DFT results

formula & symmetry & case & method & result \\
\hline
Fe4Pt & I4/m & - & r²SCAN & density of states within about 0.2 eV of the Fermi level 0.509 states/eV per atom; spin polarisation near the Fermi level -53.24 %; largest spin moment on one atom 2.969 μB \\
MnNi5 (10-10) & No. 189 & film thickness 7.4 Å & optB88-vdW & work function 4.21 eV \\